{"formula": "initially bare W(110), after adsorbing 14.2 N per nm²", "case": "0.85 nm² cell", "xc": "r2SCAN+rVV10", "remark": "a rebuilt layer, which a real surface needn't reach; from a provisional projection", "avg. N-W ICOHP (added N bonded to 4 W, ≥1 of them over 0.6 Å above it) [eV]": -4.56, "average ICOBI(N–W) (added N bound to 4 W, one or more of which sit over 0.6 Å above it)": 0.62}